DFT results

PBEsol on HSE06 geometries gives Mg on Ti's site next to a vacancy of O in tetragonal SrTiO3 (I4/mcm) (charge +1, spin 1/2, on the O site with 4 Sr and 2 Ti at a mean 2.49 Å, about C1 symmetry, nucleus: Sr with 12 O at 2.63 to 2.93 Å, 2.89 Å from the atom with the most spin) (remark: this charge is never the stable one; some of the distortion may be the host's own; the isotropic part lacks core polarization) an isotropic ⁸⁷Sr hyperfine coupling a of 1.76 MHz and an axial ⁸⁷Sr hyperfine coupling b (A∥ = a + 2b) of 0.07 MHz.